Simulation summary

Crystal; Space group; lab value; Theory; Result
dysprosium iron nitride Dy4Fe2N7; C2/m; -; r²SCAN; "density 9.09 g/cm³; states at Fermi level 0.279 per eV per atom"
PtGe7Te16; I-4; -; r2SCAN+rVV10; "density 5.97 g/cm³; energy above competing phases 97 meV/atom; cohesive energy 3.11 eV/atom; states at Fermi level 0.17 per eV per atom"
ThCr2Si2C; P4/mmm; -; LDA; "density 8.23 g/cm³; energy above competing phases -100 meV/atom; states at Fermi level 0.76 per eV per atom"
Zr2Se; Pnnm; -; r2SCAN+rVV10; "density 7.21 g/cm³; energy above competing phases -16 meV/atom; cohesive energy 5.98 eV/atom; states at Fermi level 0.59 per eV per atom"
rock-salt yttrium monoantimonide; Fm-3m; density 5.97 g/cm³ (298 K), cohesive energy 4.72 eV per atom (heats of formation); r²SCAN; "density 5.84 g/cm³; cohesive energy 4.73 eV/atom; states at Fermi level 0.107 per eV per atom"
zinc manganese sulfide Zn3MnS4; P3m1; -; r2SCAN+rVV10; "density 3.98 g/cm³; energy above competing phases 11 meV/atom; cohesive energy 3.60 eV/atom"
gold rhodium telluride AuRhTe4; P2/m; -; r2SCAN+rVV10; "density 8.47 g/cm³; energy above competing phases -18 meV/atom; cohesive energy 3.54 eV/atom; states at Fermi level 0.22 per eV per atom"
Na2Au4Zn3; Cmcm; -; r²SCAN; "density 10.52 g/cm³; energy above competing phases 63 meV/atom; cohesive energy 2.51 eV/atom; states at Fermi level 0.32 per eV per atom"
SrRh4As3; P4/mmm; -; r²SCAN; "density 8.28 g/cm³; energy above competing phases -3 meV/atom; cohesive energy 4.78 eV/atom; states at Fermi level 0.36 per eV per atom"
LaNiAsH; P4/nmm; -; r²SCAN; "density 7.01 g/cm³; energy above competing phases 68 meV/atom; cohesive energy 4.39 eV/atom; states at Fermi level 0.65 per eV per atom"
Cu8In7GaSe8S8; C2; -; r2SCANh; "density 5.25 g/cm³; energy above competing phases 11 meV/atom"
sodium erbium tetrafluoride; I41/amd; -; r²SCAN; "density 5.83 g/cm³; energy above competing phases 19 meV/atom"